Simulation summary

* YCd3 (Cmcm), r2SCAN structure, axes c < a < b: r²SCAN with spin–orbit coupling + Boltzmann transport with a constant mean free path (remark: not checked against measurements) transverse orbital magnetoresistance Δρ/ρ (averaged over three axes, with field times mean free path at 100 T nm) 2.0 %, transverse orbital magnetoresistance Δρ/ρ (averaged over three axes, with field times mean free path at 1000 T nm) 56 %, longitudinal orbital magnetoresistance Δρ/ρ (averaged over three axes, with field times mean free path at 100 T nm) 0.79 %, longitudinal orbital magnetoresistance Δρ/ρ (averaged over three axes, with field times mean free path at 1000 T nm) 16 %
* Sc4BCl6 (Pbam), structure optimized with r2SCAN, axes chosen so that b > a > c: HSE06 + Boltzmann transport with a constant mean free path (remark: not checked against measurements) transverse orbital magnetoresistance Δρ/ρ (averaged over three axes, with field times mean free path at 100 T nm) 0.40 %, transverse orbital magnetoresistance Δρ/ρ (averaged over three axes, with field times mean free path at 1000 T nm) 28 %, longitudinal orbital magnetoresistance Δρ/ρ (averaged over three axes, with field times mean free path at 100 T nm) 0.095 %, longitudinal orbital magnetoresistance Δρ/ρ (averaged over three axes, with field times mean free path at 1000 T nm) 2.5 %
* D1a MoNi4, r2SCAN-relaxed structure: PBEsol + Boltzmann transport with a constant mean free path (remark: not checked against measurements) transverse orbital magnetoresistance Δρ/ρ (averaged over three axes, with field times mean free path at 100 T nm) 1.1 %, transverse orbital magnetoresistance Δρ/ρ (averaged over three axes, with field times mean free path at 1000 T nm) 33 %, longitudinal orbital magnetoresistance Δρ/ρ (averaged over three axes, with field times mean free path at 100 T nm) 0.63 %, longitudinal orbital magnetoresistance Δρ/ρ (averaged over three axes, with field times mean free path at 1000 T nm) 22 %
* LiLaBi2 (P4/nmm), r2SCAN-relaxed structure: HSE06 + Boltzmann transport with a constant mean free path (remark: not checked against measurements; without dispersion, so weakly bound layers or chains may lie too far apart) transverse orbital magnetoresistance Δρ/ρ (averaged over three axes, with field times mean free path at 100 T nm) 4.7 %, transverse orbital magnetoresistance Δρ/ρ (averaged over three axes, with field times mean free path at 1000 T nm) 93 %, longitudinal orbital magnetoresistance Δρ/ρ (averaged over three axes, with field times mean free path at 100 T nm) 3.1 %, longitudinal orbital magnetoresistance Δρ/ρ (averaged over three axes, with field times mean free path at 1000 T nm) 38 %
* alpha-Rh2As, r2SCAN-relaxed structure: LAK + Boltzmann transport with a constant mean free path (remark: not checked against measurements) transverse orbital magnetoresistance Δρ/ρ (averaged over three axes, with field times mean free path at 100 T nm) 0.29 %, transverse orbital magnetoresistance Δρ/ρ (averaged over three axes, with field times mean free path at 1000 T nm) 14 %, longitudinal orbital magnetoresistance Δρ/ρ (averaged over three axes, with field times mean free path at 100 T nm) 0.077 %, longitudinal orbital magnetoresistance Δρ/ρ (averaged over three axes, with field times mean free path at 1000 T nm) 1.9 %
* Hf2InC MAX phase, r2SCAN-relaxed structure: r²SCAN with spin–orbit coupling + Boltzmann transport with a constant mean free path (remark: not checked against measurements) transverse orbital magnetoresistance Δρ/ρ (averaged over three axes, with field times mean free path at 100 T nm) 2.0 %, transverse orbital magnetoresistance Δρ/ρ (averaged over three axes, with field times mean free path at 1000 T nm) 71 %, longitudinal orbital magnetoresistance Δρ/ρ (averaged over three axes, with field times mean free path at 100 T nm) 0.27 %, longitudinal orbital magnetoresistance Δρ/ρ (averaged over three axes, with field times mean free path at 1000 T nm) 5.2 %
* Sr2Cu6P5 (I4/mmm), r2SCAN-relaxed structure: HSE06 + Boltzmann transport with a constant mean free path (remark: not checked against measurements) transverse orbital magnetoresistance Δρ/ρ (averaged over three axes, with field times mean free path at 100 T nm) 2.9 %, transverse orbital magnetoresistance Δρ/ρ (averaged over three axes, with field times mean free path at 1000 T nm) 73 %, longitudinal orbital magnetoresistance Δρ/ρ (averaged over three axes, with field times mean free path at 100 T nm) 0.67 %, longitudinal orbital magnetoresistance Δρ/ρ (averaged over three axes, with field times mean free path at 1000 T nm) 13 %
* LaMg4Cu (P-62m), r2SCAN-relaxed structure: r²SCAN + Boltzmann transport with a constant mean free path (remark: not checked against measurements) transverse orbital magnetoresistance Δρ/ρ (averaged over three axes, with field times mean free path at 100 T nm) 4.4 %, transverse orbital magnetoresistance Δρ/ρ (averaged over three axes, with field times mean free path at 1000 T nm) 90 %, longitudinal orbital magnetoresistance Δρ/ρ (averaged over three axes, with field times mean free path at 100 T nm) 2.4 %, longitudinal orbital magnetoresistance Δρ/ρ (averaged over three axes, with field times mean free path at 1000 T nm) 36 %
* Li2Tl (Cmcm), crystal structure from r2SCAN, cell edges a, c, b in order of increasing length: r²SCAN + Boltzmann transport with a constant mean free path (remark: not checked against measurements) transverse orbital magnetoresistance Δρ/ρ (averaged over three axes, with field times mean free path at 100 T nm) 1.6 %, transverse orbital magnetoresistance Δρ/ρ (averaged over three axes, with field times mean free path at 1000 T nm) 37 %, longitudinal orbital magnetoresistance Δρ/ρ (averaged over three axes, with field times mean free path at 100 T nm) 0.49 %, longitudinal orbital magnetoresistance Δρ/ρ (averaged over three axes, with field times mean free path at 1000 T nm) 14 %
* BaCu4As2 (R-3m), r2SCAN-relaxed structure: HSE06 + Boltzmann transport with a constant mean free path (remark: not checked against measurements) transverse orbital magnetoresistance Δρ/ρ (averaged over three axes, with field times mean free path at 100 T nm) 0.98 %, transverse orbital magnetoresistance Δρ/ρ (averaged over three axes, with field times mean free path at 1000 T nm) 47 %, longitudinal orbital magnetoresistance Δρ/ρ (averaged over three axes, with field times mean free path at 100 T nm) 0.39 %, longitudinal orbital magnetoresistance Δρ/ρ (averaged over three axes, with field times mean free path at 1000 T nm) 14 %
* HfRhSn (P-62m), r2SCAN structure: r²SCAN + Boltzmann transport with a constant mean free path (remark: not checked against measurements) transverse orbital magnetoresistance Δρ/ρ (averaged over three axes, with field times mean free path at 100 T nm) 1.4 %, transverse orbital magnetoresistance Δρ/ρ (averaged over three axes, with field times mean free path at 1000 T nm) 65 %, longitudinal orbital magnetoresistance Δρ/ρ (averaged over three axes, with field times mean free path at 100 T nm) 0.91 %, longitudinal orbital magnetoresistance Δρ/ρ (averaged over three axes, with field times mean free path at 1000 T nm) 36 %
* ZrPt (Cmcm), crystal structure from r2SCAN, cell edges a, c, b in order of increasing length: HSE06 + Boltzmann transport with a constant mean free path (remark: not checked against measurements; the lattice has imaginary phonons at 295 K in one or more functionals) transverse orbital magnetoresistance Δρ/ρ (averaged over three axes, with field times mean free path at 100 T nm) 1.6 %, transverse orbital magnetoresistance Δρ/ρ (averaged over three axes, with field times mean free path at 1000 T nm) 34 %, longitudinal orbital magnetoresistance Δρ/ρ (averaged over three axes, with field times mean free path at 100 T nm) 0.75 %, longitudinal orbital magnetoresistance Δρ/ρ (averaged over three axes, with field times mean free path at 1000 T nm) 13 %
* D023 Al3Zr (I4/mmm), r2SCAN-relaxed structure: PBEsol + Boltzmann transport with a constant mean free path (remark: not checked against measurements) transverse orbital magnetoresistance Δρ/ρ (averaged over three axes, with field times mean free path at 100 T nm) 1.2 %, transverse orbital magnetoresistance Δρ/ρ (averaged over three axes, with field times mean free path at 1000 T nm) 42 %, longitudinal orbital magnetoresistance Δρ/ρ (averaged over three axes, with field times mean free path at 100 T nm) 0.57 %, longitudinal orbital magnetoresistance Δρ/ρ (averaged over three axes, with field times mean free path at 1000 T nm) 20 %
* ZrCuGe (Pnma), r²SCAN geometry, b < a < c setting: PBEsol + Boltzmann transport with a constant mean free path (remark: not checked against measurements) transverse orbital magnetoresistance Δρ/ρ (averaged over three axes, with field times mean free path at 100 T nm) 1.7 %, transverse orbital magnetoresistance Δρ/ρ (averaged over three axes, with field times mean free path at 1000 T nm) 45 %, longitudinal orbital magnetoresistance Δρ/ρ (averaged over three axes, with field times mean free path at 100 T nm) 1.1 %, longitudinal orbital magnetoresistance Δρ/ρ (averaged over three axes, with field times mean free path at 1000 T nm) 26 %
* TaMo2B2 (P4/mbm), r2SCAN-relaxed structure: r²SCAN with spin–orbit coupling + Boltzmann transport with a constant mean free path (remark: not checked against measurements) transverse orbital magnetoresistance Δρ/ρ (averaged over three axes, with field times mean free path at 100 T nm) 1.7 %, transverse orbital magnetoresistance Δρ/ρ (averaged over three axes, with field times mean free path at 1000 T nm) 34 %, longitudinal orbital magnetoresistance Δρ/ρ (averaged over three axes, with field times mean free path at 100 T nm) 0.47 %, longitudinal orbital magnetoresistance Δρ/ρ (averaged over three axes, with field times mean free path at 1000 T nm) 9.2 %
* Mg3TiNi2 (Fd-3m), r2SCAN-relaxed structure: r²SCAN + Boltzmann transport with a constant mean free path (remark: not checked against measurements) transverse orbital magnetoresistance Δρ/ρ (averaged over three axes, with field times mean free path at 100 T nm) 1.5 %, transverse orbital magnetoresistance Δρ/ρ (averaged over three axes, with field times mean free path at 1000 T nm) 42 %, longitudinal orbital magnetoresistance Δρ/ρ (averaged over three axes, with field times mean free path at 100 T nm) 0.67 %, longitudinal orbital magnetoresistance Δρ/ρ (averaged over three axes, with field times mean free path at 1000 T nm) 18 %
* V2IrB2 (Pnnm), structure optimized with r2SCAN, axes chosen so that b > a > c: HSE06 + Boltzmann transport with a constant mean free path (remark: not checked against measurements) transverse orbital magnetoresistance Δρ/ρ (averaged over three axes, with field times mean free path at 100 T nm) 1.6 %, transverse orbital magnetoresistance Δρ/ρ (averaged over three axes, with field times mean free path at 1000 T nm) 39 %, longitudinal orbital magnetoresistance Δρ/ρ (averaged over three axes, with field times mean free path at 100 T nm) 0.75 %, longitudinal orbital magnetoresistance Δρ/ρ (averaged over three axes, with field times mean free path at 1000 T nm) 15 %
* Mo3Se4 (R-3), r2SCAN structure: HSE06 + Boltzmann transport with a constant mean free path (remark: not checked against measurements; this method found a gap on its coarse mesh, which may be false) transverse orbital magnetoresistance Δρ/ρ (averaged over three axes, with field times mean free path at 100 T nm) 8.3 %, transverse orbital magnetoresistance Δρ/ρ (averaged over three axes, with field times mean free path at 1000 T nm) 170 %, longitudinal orbital magnetoresistance Δρ/ρ (averaged over three axes, with field times mean free path at 100 T nm) 5.6 %, longitudinal orbital magnetoresistance Δρ/ρ (averaged over three axes, with field times mean free path at 1000 T nm) 90 %
* SrZn5 (Pnma), r2SCAN structure, axes b < c < a: r²SCAN with spin–orbit coupling + Boltzmann transport with a constant mean free path (remark: not checked against measurements) transverse orbital magnetoresistance Δρ/ρ (averaged over three axes, with field times mean free path at 100 T nm) 6.9 %, transverse orbital magnetoresistance Δρ/ρ (averaged over three axes, with field times mean free path at 1000 T nm) 120 %, longitudinal orbital magnetoresistance Δρ/ρ (averaged over three axes, with field times mean free path at 100 T nm) 2.9 %, longitudinal orbital magnetoresistance Δρ/ρ (averaged over three axes, with field times mean free path at 1000 T nm) 30 %
* rocksalt YSb, r2SCAN-relaxed structure: r²SCAN with spin–orbit coupling + Boltzmann transport with a constant mean free path (remark: not checked against measurements; without dispersion, so weakly bound layers or chains may lie too far apart) transverse orbital magnetoresistance Δρ/ρ (averaged over three axes, with field times mean free path at 100 T nm) 1.5 %, transverse orbital magnetoresistance Δρ/ρ (averaged over three axes, with field times mean free path at 1000 T nm) 87 %, longitudinal orbital magnetoresistance Δρ/ρ (averaged over three axes, with field times mean free path at 100 T nm) 0.061 %, longitudinal orbital magnetoresistance Δρ/ρ (averaged over three axes, with field times mean free path at 1000 T nm) 1.3 %
* SrPd2As2 (I4/mmm), r2SCAN structure: LAK + Boltzmann transport with a constant mean free path (remark: not checked against measurements) transverse orbital magnetoresistance Δρ/ρ (averaged over three axes, with field times mean free path at 100 T nm) 0.53 %, transverse orbital magnetoresistance Δρ/ρ (averaged over three axes, with field times mean free path at 1000 T nm) 20 %, longitudinal orbital magnetoresistance Δρ/ρ (averaged over three axes, with field times mean free path at 100 T nm) 0.19 %, longitudinal orbital magnetoresistance Δρ/ρ (averaged over three axes, with field times mean free path at 1000 T nm) 8.8 %
* LuAgSi (P-62m), r2SCAN-relaxed structure: HSE06 + Boltzmann transport with a constant mean free path (remark: not checked against measurements) transverse orbital magnetoresistance Δρ/ρ (averaged over three axes, with field times mean free path at 100 T nm) 3.1 %, transverse orbital magnetoresistance Δρ/ρ (averaged over three axes, with field times mean free path at 1000 T nm) 110 %, longitudinal orbital magnetoresistance Δρ/ρ (averaged over three axes, with field times mean free path at 100 T nm) 0.80 %, longitudinal orbital magnetoresistance Δρ/ρ (averaged over three axes, with field times mean free path at 1000 T nm) 15 %
* HfAs2 (Pnma), r²SCAN geometry, b < a < c setting: r²SCAN with spin–orbit coupling + Boltzmann transport with a constant mean free path (remark: not checked against measurements) transverse orbital magnetoresistance Δρ/ρ (averaged over three axes, with field times mean free path at 100 T nm) 3.4 %, transverse orbital magnetoresistance Δρ/ρ (averaged over three axes, with field times mean free path at 1000 T nm) 110 %, longitudinal orbital magnetoresistance Δρ/ρ (averaged over three axes, with field times mean free path at 100 T nm) 1.2 %, longitudinal orbital magnetoresistance Δρ/ρ (averaged over three axes, with field times mean free path at 1000 T nm) 15 %
* Cr2B (I4/mcm), r2SCAN structure: r²SCAN + Boltzmann transport with a constant mean free path (remark: not checked against measurements; the lattice has imaginary phonons at 295 K in one or more functionals) transverse orbital magnetoresistance Δρ/ρ (averaged over three axes, with field times mean free path at 100 T nm) 1.9 %, transverse orbital magnetoresistance Δρ/ρ (averaged over three axes, with field times mean free path at 1000 T nm) 44 %, longitudinal orbital magnetoresistance Δρ/ρ (averaged over three axes, with field times mean free path at 100 T nm) 1.0 %, longitudinal orbital magnetoresistance Δρ/ρ (averaged over three axes, with field times mean free path at 1000 T nm) 19 %
* PbTaSe2 (P-6m2), r2SCAN structure: r²SCAN + Boltzmann transport with a constant mean free path (remark: not checked against measurements; the lattice has imaginary phonons at 295 K in one or more functionals) transverse orbital magnetoresistance Δρ/ρ (averaged over three axes, with field times mean free path at 100 T nm) 0.55 %, transverse orbital magnetoresistance Δρ/ρ (averaged over three axes, with field times mean free path at 1000 T nm) 19 %, longitudinal orbital magnetoresistance Δρ/ρ (averaged over three axes, with field times mean free path at 100 T nm) 0.14 %, longitudinal orbital magnetoresistance Δρ/ρ (averaged over three axes, with field times mean free path at 1000 T nm) 1.7 %
* NbBe3 (R-3m), r2SCAN-relaxed structure: HSE06 + Boltzmann transport with a constant mean free path (remark: not checked against measurements) transverse orbital magnetoresistance Δρ/ρ (averaged over three axes, with field times mean free path at 100 T nm) 1.7 %, transverse orbital magnetoresistance Δρ/ρ (averaged over three axes, with field times mean free path at 1000 T nm) 58 %, longitudinal orbital magnetoresistance Δρ/ρ (averaged over three axes, with field times mean free path at 100 T nm) 0.98 %, longitudinal orbital magnetoresistance Δρ/ρ (averaged over three axes, with field times mean free path at 1000 T nm) 26 %
* LaRh6Ge4 (P-6m2), r2SCAN-relaxed structure: LAK + Boltzmann transport with a constant mean free path (remark: not checked against measurements) transverse orbital magnetoresistance Δρ/ρ (averaged over three axes, with field times mean free path at 100 T nm) 1.1 %, transverse orbital magnetoresistance Δρ/ρ (averaged over three axes, with field times mean free path at 1000 T nm) 33 %, longitudinal orbital magnetoresistance Δρ/ρ (averaged over three axes, with field times mean free path at 100 T nm) 0.33 %, longitudinal orbital magnetoresistance Δρ/ρ (averaged over three axes, with field times mean free path at 1000 T nm) 8.8 %
* HfNi3 (R-3m), r2SCAN-relaxed structure: HSE06 + Boltzmann transport with a constant mean free path (remark: not checked against measurements) transverse orbital magnetoresistance Δρ/ρ (averaged over three axes, with field times mean free path at 100 T nm) 1.0 %, transverse orbital magnetoresistance Δρ/ρ (averaged over three axes, with field times mean free path at 1000 T nm) 39 %, longitudinal orbital magnetoresistance Δρ/ρ (averaged over three axes, with field times mean free path at 100 T nm) 0.39 %, longitudinal orbital magnetoresistance Δρ/ρ (averaged over three axes, with field times mean free path at 1000 T nm) 11 %
* BaAu2Sb2 (P21/m), r²SCAN geometry, b < a < c setting: HSE06 + Boltzmann transport with a constant mean free path (remark: not checked against measurements; without dispersion, so weakly bound layers or chains may lie too far apart) transverse orbital magnetoresistance Δρ/ρ (averaged over three axes, with field times mean free path at 100 T nm) 3.1 %, transverse orbital magnetoresistance Δρ/ρ (averaged over three axes, with field times mean free path at 1000 T nm) 78 %, longitudinal orbital magnetoresistance Δρ/ρ (averaged over three axes, with field times mean free path at 100 T nm) 1.1 %, longitudinal orbital magnetoresistance Δρ/ρ (averaged over three axes, with field times mean free path at 1000 T nm) 24 %
* Heusler ScPd2Sn (Fm-3m), r2SCAN-relaxed structure: PBEsol + Boltzmann transport with a constant mean free path (remark: not checked against measurements) transverse orbital magnetoresistance Δρ/ρ (averaged over three axes, with field times mean free path at 100 T nm) 1.2 %, transverse orbital magnetoresistance Δρ/ρ (averaged over three axes, with field times mean free path at 1000 T nm) 35 %, longitudinal orbital magnetoresistance Δρ/ρ (averaged over three axes, with field times mean free path at 100 T nm) 0.86 %, longitudinal orbital magnetoresistance Δρ/ρ (averaged over three axes, with field times mean free path at 1000 T nm) 22 %
* BaCu2Ga (R-3m), r2SCAN-relaxed structure: r²SCAN + Boltzmann transport with a constant mean free path (remark: not checked against measurements) transverse orbital magnetoresistance Δρ/ρ (averaged over three axes, with field times mean free path at 100 T nm) 1.4 %, transverse orbital magnetoresistance Δρ/ρ (averaged over three axes, with field times mean free path at 1000 T nm) 44 %, longitudinal orbital magnetoresistance Δρ/ρ (averaged over three axes, with field times mean free path at 100 T nm) 0.43 %, longitudinal orbital magnetoresistance Δρ/ρ (averaged over three axes, with field times mean free path at 1000 T nm) 12 %
* YPd2O4 (I41/a), r2SCAN-relaxed structure: LAK + Boltzmann transport with a constant mean free path (remark: not checked against measurements) transverse orbital magnetoresistance Δρ/ρ (averaged over three axes, with field times mean free path at 100 T nm) 0.77 %, transverse orbital magnetoresistance Δρ/ρ (averaged over three axes, with field times mean free path at 1000 T nm) 22 %, longitudinal orbital magnetoresistance Δρ/ρ (averaged over three axes, with field times mean free path at 100 T nm) 0.56 %, longitudinal orbital magnetoresistance Δρ/ρ (averaged over three axes, with field times mean free path at 1000 T nm) 12 %